First-principles data

When a Cl atom (in ClSi; bonded to Si) of reacted SiCl2 (split into ClSi (on Cu) and Cl (on Cu)) on bare Cu(111) (coverage 1.14 per nm²) is calculated with r2SCAN on r2SCAN+rVV10 geometries (remark: other products may be lower), the net Bader charge of the chlorine atom in the ground state is -0.73 e, the Bader charge on Cl in the core-hole state, including the charge of the hole is -0.10 e and the ΔN<sub>Bader</sub> of the adsorbate (core-hole state minus ground state, overestimates charge transfer) is 0.92.
When a Cl atom (in Cl4Mo; bonded to Mo; accepting 2 H bonds from O; one of 2 alike) of the adsorbed product of the step O-H* + MoCl5 → O-MoCl4* + HCl on α-cristobalite SiO2(101) with 4.9 single silanols per nm² (coverage 0.61 per nm²) is calculated with r2SCAN on r2SCAN+rVV10 geometries (remark: the product may have lower forms), the net Bader charge of the chlorine atom in the ground state is -0.55 e, the Bader charge on Cl in the core-hole state, including the charge of the hole is 0.07 e, the ΔN<sub>Bader</sub> of the adsorbate (core-hole state minus ground state, overestimates charge transfer) is 0.17 and the range of initial-state Cl 2p3/2 core-level shifts among like atoms (max − min) is 0.12 eV.
When a Cl atom (bonded to Zr, and to Ga of the surface) of intact adsorbed ZrCl4 on bare a-InGaZnO<sub>4</sub> surface (coverage 0.86 per nm²) is calculated with r2SCAN on r2SCAN+rVV10 geometries (remark: one small patch, and a learned potential made the glass), the net Bader charge of the chlorine atom in the ground state is -0.62 e, the Bader charge on Cl in the core-hole state, including the charge of the hole is 0.05 e and the ΔN<sub>Bader</sub> of the adsorbate (core-hole state minus ground state, overestimates charge transfer) is 0.20.
When a Cl atom (bonded to Al of the surface) of reacted HfCl4 (split into Cl3Hf (on Al and O) and Cl (on Al)) on bare a-Al<sub>2</sub>O<sub>3</sub> surface (coverage 0.90 per nm²) is calculated with r2SCAN on r2SCAN+rVV10 geometries (remark: one small patch, and a learned potential made the glass; other products may be lower), the net Bader charge of the chlorine atom in the ground state is -0.81 e, the Bader charge on Cl in the core-hole state, including the charge of the hole is -0.01 e and the ΔN<sub>Bader</sub> of the adsorbate (core-hole state minus ground state, overestimates charge transfer) is 0.13.
We ran r2SCAN on r2SCAN+rVV10 geometries on a Cl atom (in Cl2Ga; bonded to Ga, and to Ir of the surface) of reacted GaCl3 (split into Cl2Ga (on Ir) and Cl (on Ir)) on bare (111)-oriented iridium surface (coverage 0.98 per nm²) (remark: other products may be lower) and found that its net Bader charge of the chlorine atom in the ground state is -0.48 e, its Bader charge on Cl in the core-hole state, including the charge of the hole is 0.01 e and its ΔN<sub>Bader</sub> of the adsorbate (core-hole state minus ground state, overestimates charge transfer) is 0.65.
When a Cl atom (bonded to P of the surface) of reacted Cl2 (split into Cl (on In) and Cl (on P)) on clean InP(110) surface (coverage 0.68 per nm²) is calculated with r2SCAN on r2SCAN+rVV10 geometries (remark: other products may be lower), the net Bader charge of the chlorine atom in the ground state is -0.57 e, the Bader charge on Cl in the core-hole state, including the charge of the hole is 0.05 e and the ΔN<sub>Bader</sub> of the adsorbate (core-hole state minus ground state, overestimates charge transfer) is 0.35.
We ran r2SCAN on r2SCAN+rVV10 geometries on a Cl atom (bonded to Mo) of intact adsorbed MoCl5 on bare (0001)-oriented ruthenium surface (coverage 0.99 per nm²) (remark: a charge-transfer final state, so the main line may lie higher) and found that its Bader charge on Cl in the core-hole state, including the charge of the hole is 0.02 e and its ΔN<sub>Bader</sub> of the adsorbate (core-hole state minus ground state, overestimates charge transfer) is 0.88.
We ran r2SCAN on r2SCAN+rVV10 geometries on a Cl atom (in Cl2Hf; bonded to Hf, and to Hf of the surface) of the adsorbed product of the step HfCl3* → HfCl2* + Cl* (earlier: HfCl4 dissociates at its bond to Cl) on bare, unpassivated (-111) surface of the monoclinic polymorph of HfO<sub>2</sub> (coverage 0.76 per nm²) (remark: the product may have lower forms) and found that its net Bader charge of the chlorine atom in the ground state is -0.68 e, its Bader charge on Cl in the core-hole state, including the charge of the hole is 0.05 e and its ΔN<sub>Bader</sub> of the adsorbate (core-hole state minus ground state, overestimates charge transfer) is 0.25.
When a Cl atom (bonded to Sn) of intact adsorbed SnCl4 on clean NiSi(010) (Pnma setting, b the shortest axis) (coverage 0.89 per nm²) is calculated with r2SCAN on r2SCAN+rVV10 geometries (remark: the thin slab distorts; the surface is metastable, as it has a lower form; partly dissociated, with a bond stretched by over 18%; at best metastable, as a reacted form is lower; a charge-transfer final state, so the main line may lie higher), the Bader charge on Cl in the core-hole state, including the charge of the hole is 0.03 e and the ΔN<sub>Bader</sub> of the adsorbate (core-hole state minus ground state, overestimates charge transfer) is 0.64.
We ran r2SCAN on r2SCAN+rVV10 geometries on a Cl atom (bonded to Mo; one of 2 alike) of intact adsorbed MoO2Cl2 on 2×1-reconstructed Si(100) slab with both atoms of every dimer singly F-terminated (coverage 0.85 per nm²) (remark: a bond of the surface opens; less sure, as electrons probably drifted into a level that the hole pulls down) and found that its Bader charge on Cl in the core-hole state, including the charge of the hole is 0.12 e and its ΔN<sub>Bader</sub> of the adsorbate (core-hole state minus ground state, overestimates charge transfer) is 0.38.
When a Cl atom (in BCl2; bonded to B; one of 2 alike) of reacted BCl3 (split into BCl2 (on Ge) and Cl (on Ge)) on clean (100) surface of germanium with p(2×2) ordering of buckled dimers (coverage 0.78 per nm²) is calculated with r2SCAN on r2SCAN+rVV10 geometries (remark: other products may be lower; less sure, as electrons probably drifted into a level that the hole pulls down), the Bader charge on Cl in the core-hole state, including the charge of the hole is 0.01 e and the ΔN<sub>Bader</sub> of the adsorbate (core-hole state minus ground state, overestimates charge transfer) is 0.43.
When an added Cl atom (bonded to 2 W at 2.57 to 2.58 Å and 2 Hf at 2.74 to 2.96 Å; 2.1 Å into the monoclinic HfO2(010) from the electrode's outer plane) at Cl on O's site (2.1 Å into the monoclinic HfO2(010) from the electrode's outer plane) in a stack of monoclinic HfO2(010) between W(110) electrodes with 5.6 more O per nm² is calculated with DFT (r2SCAN) (remark: one small model of the interface; includes a wider rearrangement of the stack; atoms move off their sites), the ground-state net Bader charge on the chlorine atom is -0.75 e and the number of screening electrons drawn onto the core-hole atom in states within roughly 1 eV of the Fermi energy is 0.01.